According to HSE06-D3(BJ)//r²SCAN+rVV10, the etch step (*O)2SiF2 + HF(g) → (*O)SiF3 + *OH (HF breaking the Si-O back bond, with a neighbouring group of the surface as the proton's relay; once the site has reacted with 1 HF) on amorphous SiO2 with 1.4 free OH per nm² (at the Si that starts bonded to F at 1.58, F at 1.58, O at 1.59 and O at 1.60 Å, whose 1.60 Å bond breaks, 1.45 nm² cell) (remark: r2SCAN+rVV10 missed its lab check on barriers; in some methods the barrier is that of a needless saddle; one patch of a glass that a learned potential made; one site of one small amorphous model; other bonds change too; the surface is metastable, as it has a lower form) has an activation barrier relative to the adsorbed reactants of 1.44 eV and an overall activation energy (maximum energy increase from any state to any subsequent state) of 1.44 eV.
At the r²SCAN+rVV10 level, the reaction InCl3(g) → InCl2* + Cl* (dissociative adsorption; the two halves go to neighbouring atoms of two dimers in one row) at whichever two nearby dimer atoms give the lowest path (bare Ge and bare Ge) on clean Ge(001)-2×1 (2.56 nm² cell) (remark: this method missed its lab check on barriers; a lower path may exist; a state with two lone dangling bonds may have a lower, spin-polarized form; the saddle may be that of another motion) shows an activation barrier relative to the adsorbed state of 0.50 eV and an apparent activation energy (TS relative to the separated reactants) of -2.24 eV.